r²SCAN+rVV10 gives a Mo atom (in C5MoO5; bonded to 5 C, and to 4 W of the surface) of the adsorbed product of the step Mo(CO)6 → Mo(CO)5* + CO* on clean W(110) surface (adsorbed at a surface density of 0.88 × 10¹⁴ per cm²) (remark: the product may have lower forms) a minimum Mo–C bond length of 2.03 angstrom, a largest bonded Mo–C distance of 2.22 angstrom, a smallest r(Mo–W) to a substrate atom of 2.72 angstrom, a d$_{max}$(Mo–W) to the surface of 3.37 angstrom and a z − z(top heavy atom of the adsorbate-free surface) of 2.2 angstrom.
r²SCAN+rVV10 predicts that a Mo atom (bonded to 6 C, and to Ni of the surface) of intact adsorbed Mo(CO)6 on clean NiSi(010) (Pnma setting, b the shortest axis) (adsorbed at a surface density of 0.89 × 10¹⁴ per cm²) (remark: the thin slab distorts; the surface is metastable, as it has a lower form; at best metastable, as a reacted form is lower; a bond of the surface opens) has a minimum Mo–C bond length of 2.02 angstrom, a largest bonded Mo–C distance of 2.28 angstrom, a Mo–Ni bond length to the surface of 2.80 angstrom and a z − z(top heavy atom of the adsorbate-free surface) of 2.6 angstrom.
r²SCAN+rVV10 predicts that a Mo atom (bonded to 6 C, and to 2 Ir of the surface) of intact adsorbed Mo(CO)6 on bare Ir(111) (coverage 0.98 per nm²) (remark: at best metastable, as a reacted form is lower) has a minimum Mo–C bond length of 2.00 angstrom, a largest bonded Mo–C distance of 2.39 angstrom, a smallest r(Mo–Ir) to a substrate atom of 2.83 angstrom, a d$_{max}$(Mo–Ir) to the surface of 2.84 angstrom and a z − z(top heavy atom of the adsorbate-free surface) of 2.5 angstrom.